With G0W0 with the Bethe-Salpeter equation (from r²SCAN), we obtain for Br4 Cl1 In1 K4 (I4/m) a calculated Eg^opt (G0W0+BSE) of 4.21 eV, a lowest direct exciton energy (G0W0+BSE) of 4.23 eV and a calculated exciton binding energy included in the optical gap of 1.14 eV.

Calculations on m-HfO2 with G0W0 with the Bethe-Salpeter equation (from r²SCAN) yield a calculated Eg^opt (G0W0+BSE) of 5.63 eV, a lowest direct exciton energy (G0W0+BSE) of 5.70 eV and a calculated exciton binding energy included in the optical gap of 0.58 eV. In the lab, it shows a band gap of 6.0 eV (monoclinic, approximate).